Computed values

Si2CN4 (Aea2), Fe on Si's site by r²SCAN -> number of unpaired electrons in the 0 charge state 4, number of unpaired electrons in the -1 charge state 5, number of unpaired electrons in the -2 charge state 4, on-site magnetic moment of Fe in the 0 charge state, integrated over the PAW sphere 3.28 μ_B, on-site magnetic moment of Fe in the -1 charge state, integrated over the PAW sphere 3.92 μ_B, on-site magnetic moment of Fe in the -2 charge state, integrated over the PAW sphere 3.45 μ_B